Calculated properties

near-interface V_O–N defect in the Al2SiO5/GaN(0001) stack, 0.8 Å inside the a-Al2SiO5 layer, measured from interface 1 with the Ga-face (0001) of GaN by DFT-HSE06 (remark: one site in one model; this method missed its lab check) -> isotropic 14N hyperfine splitting constant of the atom bearing the most spin density, in the +2 charge state 43.6 MHz
P42/nmc tetragonal Hf0.5Zr0.5O2 containing 6.25% silicon and 6.25% cerium on the metal sites, unstressed, disorder represented by a single Hf14Zr14Si2Ce2O64 quasirandom cell by HSE06 on r²SCAN+rVV10 geometries (remark: not checked against measurements; the tetragonal cell is distorted, and is tetragonal only on average) -> calculated electronic band gap (counting any defect levels) 3.99 eV
aqueous cleavage of the Si-Si bond of SiH-Si at a corner of a ten-atom cage cut from silicon and capped with H, as on a (111) face (a cluster model of silicon) by water (helped by H3PO4), with 3 extra explicit water molecules and 1 M etchant, via an associative route by LC-ωPBE-D3(BJ)/SMD//B3LYP-D4 (remark: this method missed its lab check) -> Gibbs free energy barrier at 25 °C (largest rise from the reactants or any preceding minimum) 173.2 kJ mol⁻¹, lg(k/s⁻¹) per bond from Eyring theory at 25 °C and c(etchant) = 1 mol/L -17.5
hydrogen-terminated silicon (110) surface (one H per topmost atom) after uptake of 0.8 HCl per square nanometer, recoil ejection of Cl from the surface, outward normal impulse on the chlorine atom, bound to 1 surface silicon atom and recessed 0.85 Å from the highest atom, recoil energy 5.128 eV, one trajectory in a 1.25 nm² cell at 0 K by r²SCAN molecular dynamics -> E_kin,⊥ of the Cl atom at 10.04 fs 4.34 eV, E_kin,⊥ of the Cl atom at 21.86 fs 3.13 eV, E_kin,⊥ of the Cl atom at 35.03 fs 2.14 eV, E_kin,⊥ of the Cl atom at 50.43 fs 1.39 eV, E_kin,⊥ of the Cl atom at 72.43 fs 0.85 eV, E_kin,⊥ of the Cl atom at 96.63 fs 0.62 eV
Ru [No. 194], Mn solute atom at the (0001) surface, substitutional Mn on an edge Ru site of the close-packed B-type step ({111}-like microfacet), one solute atom per 8.1 Å of step, unreconstructed stepped (01-19) surface, alternating A- and B-type steps, average terrace width 10.5 Å by DFT-PBEsol (remark: converged only to about 0.04 eV) -> work function change relative to the clean surface -0.02 eV
hydroxylated wurtzite ZnO(10-10) slab with surface densities of 3.0 terminal OH, 3.0 bridging OH and 3.0 H2O per nm², surface O atom (bonded to H and Zn, and to Al of the adsorbate; 0.2 Å above the adsorbate-free surface's top heavy atom) beside the adsorbed product of the step O-H* + AlMe2(OiPr) → O-AlMe(OiPr)* + CH4, areal coverage of 0.75 per square nanometer by HSE06 ΔSCF on r²SCAN+rVV10 geometries (remark: its lab check passed, but had no case like this; the product may have lower forms) -> O 1s binding energy (referenced to the vacuum level of the adsorbate-free surface, calibrated to one measured line) 537.33 eV, oxygen 1s core-electron binding energy shift (ΔCEBE) from the same level in the substrate 2.38 eV
otherwise hydrogen-terminated diamond(111), reaction PH3(g) → PH2* + H* (dissociative adsorption) at two neighbouring top atoms (bare C and bare C), 0.88 nm² simulation cell by r²SCAN+rVV10 (remark: its electronic state is in doubt) -> ZPE shift of the forward reaction barrier, from the adsorbed state -0.03 eV
initially bare GaAs(110), after adsorbing 11.8 Br per nm², 1.35 nm² cell by r²SCAN+rVV10 (remark: a rebuilt layer, which a real surface needn't reach; from a provisional projection) -> average ICOHP of the Br-Ga bonds for added Br coordinated to 2 Ga -4.07 eV, average covalent bond order ICOBI between Br and Ga for newly added Br bonded to 2 Ga 0.62
RuF5(ad) → RuF4(ad) + F(ad) on RuSi(110) (CsCl prototype, Ru/Si-terminated) with Ru precoverage 16.5 nm⁻², periodic surface cell of 0.97 square nanometres by r²SCAN+rVV10//rev-vdW-DF2 (remark: the same calculation in rev-vdW-DF2 missed its lab check on clean surfaces' barriers; the clean surface's value is doubtful) -> ETS(covered) − ETS(clean), both relative to the gas phase -1.69 eV
HfO2(-111) (monoclinic, hydroxylated, terminal OH 2.3/nm², bridging OH 2.3/nm²), band of the bend of OH bonded to two Hf (the 2nd highest in wavenumber of 4 such; one mode per cell) at the reacting site before the step O-H* + O-MoO2Cl* → (O)2MoO2* + HCl (earlier: MoO2Cl2 binds at O-H and loses Cl as HCl), slab model with a cell area of 1.3 nm² by rev-vdW-DF2 (remark: not checked against measurements; other bonds also changed, which the equation doesn't show) -> per-cell infrared absorption intensity for light polarized normal to the surface 3.2 km/mol
TaSi2 [No. 180], silicon-site cadmium (Cd_Si), Δμi ≤ 0 and vacancy E_f ≥ 0 as the only bounds on the rich limits, no limits from other compounds by DFT-r2SCAN (remark: not checked against measurements) -> dissolution energy of Cd from bulk Cd (Ta-rich) 1.45 eV, dissolution energy of Cd from bulk Cd (Si-rich) 2.14 eV
Si3H8* scission to SiH3SiH2SiH2* + H* over Ni-terminated δ-phase Ni2Si (100) (lattice axes b < a < c) carrying 2.9 preadsorbed PF3 per nm², periodic surface cell of 1.05 square nanometres by r²SCAN+rVV10//rev-vdW-DF2 (remark: the same calculation in rev-vdW-DF2 missed its lab check on clean surfaces' barriers; the layer rearranges into a higher form than its reference, and a lower one may exist) -> transition-state energy relative to the gas-phase reactant -3.38 eV, ETS(covered) − ETS(clean), both relative to the gas phase 0.55 eV
cassiterite (SnO2), tin-site tungsten (W_Sn), charge +1, spin 1/2, about D2h symmetry, nucleus: W with 6 O at 1.95 to 1.99 Å, part of the defect and with the most spin by PBEsol on HSE06 geometries (remark: transition-metal guests' couplings missed their lab check; sensitive to the k-mesh; much of the isotropic part may be the PAW potential's error; the PAW potential made test molecules' isotropic parts too large; the orbital term is left out, and may be large; the isotropic part lacks core polarization) -> isotropic hyperfine parameter a for ¹⁸³W -29.9 MHz
amorphous Al2O3 with 7.2 OH groups/nm², C atom (in C16H41N4Ta; bonded to N and 3 C) of reacted Ta(NtBu)(NEt2)3 (turned into C16H41N4Ta (with H2 from the slab, on O)), areal coverage of 0.45 per square nanometer by PBEsol ΔSCF on r²SCAN+rVV10 geometries (remark: its lab check passed, but had no case like this; one small patch, and a learned potential made the glass; the surface is metastable, as it has a lower form; other products may be lower) -> C 1s binding energy (referenced to the vacuum level of the adsorbate-free surface, calibrated to one measured line) 290.85 eV
MoI4 + HN(CH3)2 → Mo(N(CH3)2)I3 + HI (protonolysis, gas phase) by transition-state theory with Eckart tunneling on ωB97M-V//ωB97X-D3(BJ) (remark: this method missed its lab check on rates) -> high-pressure-limit log₁₀(reaction efficiency per collision) at 100 °C -8.7, high-pressure-limit log₁₀(reaction efficiency per collision) at 200 °C -7.8, high-pressure-limit log₁₀(reaction efficiency per collision) at 300 °C -7.2, high-pressure-limit log₁₀(reaction efficiency per collision) at 400 °C -6.8
Co substituting for Ti at the coincidence interface of C54 TiSi2(001) with Ti-terminated TiN(111), substituting on the most compressed Ti site, one solute atom per 1.38 nm², matched at 7:19 surface cells, rotated by 4.2°, TiN strained by -3.1% and -3.6%, with a the shortest axis and c the longest by DFT-r2SCAN (remark: not checked against measurements; an idealized interface, with no sites tried inside the TiN; the host has moments that may be an artifact; the interface was relaxed in a higher electronic state) -> bulk-to-segregation-site energy difference for the solute, substitutional in bulk TiSi2 as reference (negative = exothermic segregation) -0.46 eV
Si(SiH3)3-Br + OH⁻ (Si-Br cleavage in water, cluster model of halogen-etched Si), 1 M etchant, +2 explicit H2O, direct reaction, no adduct formed by r²SCAN-D4/SMD//B3LYP-D4 (remark: this method missed its lab check; rough, as its top isn't a saddle) -> Gibbs free energy barrier at 25 °C (largest rise from the reactants or any preceding minimum) 33.7 kJ mol⁻¹, lg(k/s⁻¹) per bond from Eyring theory at 25 °C and c(etchant) = 1 mol/L 6.9
hexagonal La2O3 [P-3m1], Hf on La's site next to a vacancy of La, in its lowest form at each charge by DFT-HSE06 (remark: not checked against measurements) -> ΔE^f (q = 0, hydrostatic, ΔV/V0 = -1.5%) 58 meV, ΔE^f (q = 0, hydrostatic, ΔV/V0 = +1.5%) -89 meV, ΔE_form (-2% biaxial strain, (001) plane, q = 0) 120 meV, ΔE_form (+2% biaxial strain, (001) plane, q = 0) -304 meV, strain-induced shift in formation energy for the lowest-energy defect orientation, uniaxial stress along [100], -1% strain, q = 0 -4 meV, strain-induced shift in formation energy for the lowest-energy defect orientation, uniaxial stress along [100], +1% strain, q = 0 -34 meV
zircon-type HfSiO4, silicon-site lead (Pb_Si) by DFT-r2SCAN -> N_unpaired (q = +3) 1, N_unpaired (q = +2) 0.0, N_unpaired (q = +1) 1, N_unpaired (q = 0) 0.0, N_unpaired (q = -1) 1, N_unpaired (q = -2) 0.0
beta-Ga2O3 [No. 12], zinc in an interstitial position (Zn_i), net charge +2 e by DFT-PBEsol -> d(Zn–O) to the closest O atom 1.84 angstrom, spring constant for stretching between zinc and the closest oxygen atom 14.0 eV/Å², Zn–O distance (2nd to 3rd nearest O atoms) 1.92 angstrom, radial force constant kr between Zn and each of the 2nd to 3rd closest neighbouring O atoms 8.4 eV/Å², distance between Zn and its 4th closest O neighbour 2.21 angstrom, k_stretch(Zn–O) for the 4th nearest O 1.1 eV/Å²
In-Ga-Zn oxide (amorphous, 2:1:3 metal atomic ratio), O atom (bonded to 2 In and 1 Ga; 3.78 Å from the defect) at interstitial H (charge +1; as a hydroxyl; nearest metals In at 2.5 Å, Zn at 2.6 Å, In at 2.6 Å, Zn at 2.7 Å and Zn at 2.8 Å) by DFT-r2SCAN (remark: such values missed their lab check; a learned potential made the glass) -> NQCC C_Q for ¹⁷O 5.21 MHz, EFG asymmetry parameter η 0.51
one Al adatom on the Se-terminated face of free-standing Janus MoSSe monolayer (2H phase) by dielectric-dependent range-separated hybrid r²SCAN (remark: a charge is only barely stable) -> equilibrium charge state at midgap 1 e, largest stable q (signed) 1 e, most negative stable charge state -1 e
rutile-type TiO2(110) fluorinated to 5.2 terminal F and 5.2 bridging F per square nanometer, etch step *TiF + *O + HF(g) + H2O(g) → *TiF-F + *O-H + H2O(g) (HF splitting its H-F bond over TiF and O, with H2O as the proton's relay), in-plane supercell area: 1.15 nm2 by HSE06-D3(BJ)//r²SCAN+rVV10 (remark: not checked against measurements; an adsorbed atom ends beneath the surface; other bonds change too; sensitive to the slab's thickness; the surface is metastable, as it has a lower form) -> overall reaction energy at the most favorable site found, separated reactants to separated products 0.33 eV
H-covered GaN(0001), reaction Zn(C2H5)2(g) + H* → ZnC2H5* + C2H6(g) (exchange with a surface group; the molecule's C atom bonds to the surface group's H atom, and the rest of the molecule stays on the surface) at a surface Ga atom, H on three top atoms in four, 1.05 nm² cell by ωB97M-V//r²SCAN+rVV10 (remark: not checked against measurements) -> adsorption energy before reaction (negative if bound) -1.11 eV, E(separated products) − E(separated reactants) -1.05 eV
hydroxylated monoclinic ZrO2(-111), with 4.5 bridging OH per nm², reaction O-AlEt2* + H2O → O-AlEt(OH)* + C2H6 (co-reactant's ligand exchange; following O-H* + AlEt3 → O-AlEt2* + C2H6; the grafted Al is bonded to two O of the surface), 1.33 nm² cell by r²SCAN+rVV10 (remark: not checked against measurements) -> reactant adsorption energy (negative if bound) -1.40 eV, overall reaction energy at the most favourable site found (isolated reactants → isolated products) -2.34 eV
step CH3OH* → CH3* + OH* on the (111) surface of rhodium precovered with 1.9 (EtCp) per nm², periodic surface cell of 1.57 square nanometres by optB88-vdW//rev-vdW-DF2 (remark: the same calculation in rev-vdW-DF2 missed its lab check on clean surfaces' barriers) -> forward barrier Ea,fwd, referenced to the adsorbed reactant 2.09 eV, reverse barrier height, Eb,rev, from products at infinite separation on the surface 2.22 eV, transition-state energy relative to the gas-phase reactant 1.40 eV
BH3* dissociation to BH2* + H* on (CH3)3CN/Mo(321) with 3.0 (CH3)3CN species/nm², periodic surface cell of 1.67 square nanometres by harmonic transition-state theory on rev-vdW-DF2 (remark: this method missed its lab check on clean surfaces' barriers; the layer rearranges into a lower form than its reference; the layer has a lower arrangement that the search missed; counts from the reactant's rearranged layer; the search may have missed a lower arrangement of the layer) -> log10(k1/s⁻¹), forward step, T = 200 °C 13.0, log10(k1/s⁻¹), forward step, T = 300 °C 13.1, log10(k1/s⁻¹), forward step, T = 400 °C 13.1, log10 of the backward rate constant in site⁻¹ s⁻¹ at 300 °C and unit coverages 6.8
abstraction reaction IrH(CO)4 + Cl → Ir(CO)4 + HCl in the gas phase by ωB97M-V//ωB97X-D3(BJ) -> Eckart transmission coefficient for the highest-energy transition state at 100 °C 1, Eckart transmission coefficient for the highest-energy transition state at 200 °C 1, Eckart transmission coefficient for the highest-energy transition state at 300 °C 1, Eckart transmission coefficient for the highest-energy transition state at 400 °C 1
O vacancy near the interface of a-Al2O3 on ML WSe2, 1.7 Å into the amorphous Al2O3 from interface 1, total charge +2, reaction: H in the O vacancy + H on a nearby anion → the vacancy + H2 by HSE06+D3(BJ) (remark: one path at one site in one model; may include a change elsewhere in the stack; a higher saddle may be missing; more than one step, with one saddle converged; the reactants have a lower arrangement; not checked against measurements) -> forward activation energy 1.15 eV
elementary step SiClF2* → SiF2* + Cl* at the Si/Ti-terminated (0001) surface of Ti5Si3 by optB88-vdW//rev-vdW-DF2 (remark: the same calculation in rev-vdW-DF2 missed its lab check; the program warned about an electronic state) -> forward barrier Ea,fwd, referenced to the adsorbed reactant 0.85 eV
(101)-oriented alpha-cristobalite SiO2 with a silanol number of 4.9 OH/nm2 (all single silanols), reaction Ga-O-H* + SiH(NMe2)3 → Ga-O-SiH(NMe2)2* + HNMe2 (next cycle's ligand exchange; following O-H* + GaMe3 → O-GaMe2* + CH4 and then O-GaMe2* + H2O → O-GaMe(OH)* + CH4 and then O-GaMe(OH)* + H2O → O-Ga(OH)2* + CH4; the grafted Ga is bonded to one O and one OH of the surface), computational cell spanning 1.63 nm^2 by r²SCAN+rVV10 (remark: not checked against measurements; includes a rearrangement of the surface; the starting surface has a lower form) -> reactant adsorption energy (negative if bound) -1.30 eV
4H-SiC [No. 186], silicon-site vanadium neighboring carbon-site phosphorus, 4H polytype, charge +1, Cs but nearly C3v symmetry, atom: the defect's P, with 3 Si and 1 V as neighbours by HSE06 at r²SCAN's lattice -> Einstein frequency along the stiffest axis (all other atoms fixed) 453 cm^-1